DFT results

PBE+D3(BJ) run on orthorhombic SiS2 (Ibam), +1.2% biaxial strain in the (100) plane finished: maximum first-shell S–neighbour separation r_max = 2.146 Å, ε_⊥ (normal to the (100) plane) = -0.775 %